Calculated properties

Q: What does HSE06 (partly with r2SCAN force constants) + T-matrix and Boltzmann transport give for interstitial zinc in 4H-SiC (4H polytype, +2 charge state, defect concentration 1×10²⁰ cm⁻³, free-carrier scattering neglected) (remark: the same calculation in r2SCAN missed its lab check on dopants that give free carriers; the defect's scattering is probably a little low)?
A: The lattice thermal conductivity perpendicular to the c axis at 300 K is 188 W m⁻¹ K⁻¹ and the κ<sub>L</sub> ∥ c at 300 K is 166 W m⁻¹ K⁻¹.

Q: What does r2SCAN + T-matrix and Boltzmann transport give for barium incorporated on the aluminum sublattice in AlN (charge state -1, free-carrier scattering neglected, defect concentration 1 × 10²⁰ cm⁻³) (remark: this method missed its lab check on dopants that give free carriers; the defect's scattering is probably a little low)?
A: The lattice thermal conductivity perpendicular to the c axis at 300 K is 98.4 W m⁻¹ K⁻¹ and the κ<sub>L</sub> ∥ c at 300 K is 104 W m⁻¹ K⁻¹.

Q: What does HSE06 (partly with r2SCAN force constants) + T-matrix and Boltzmann transport give for Li on Ga's site in ZnInGaO4 (R3m) (ordered model, charge -2, no free-carrier scattering, 1e20 defects/cm³, averaged over directions) (remark: the same calculation in r2SCAN missed its lab check on dopants that give free carriers; the real, disordered material conducts heat much less well)?
A: The lattice thermal conductivity κ<sub>L</sub> at 300 K in the mass-only approximation for defect scattering is 24.5 W m⁻¹ K⁻¹.